First-principles data

Compound, System, Theory, Remark, Rise in potential energy 20.4 fs into the simulation [eV], Rise in potential energy 24 fs into the simulation [eV], Rise in potential energy 27.4 fs into the simulation [eV], Rise in potential energy 30.9 fs into the simulation [eV], Rise in potential energy 34.3 fs into the simulation [eV], Rise in potential energy 76.1 fs into the simulation [eV]
W(100) without adsorbates, "one impact of a neutral 8 eV He atom, incidence ⊥ surface, top-layer W 0.55 Å off the incident axis, another W 1.49 Å off it at depth 1.5 Å, slab T = 0 K, depth from the top host atom (+ below, − above)", r2SCAN molecular dynamics, "one trajectory, not a mean", 0.93, 0.49, 0.23, 0.13, 0.11, 0.36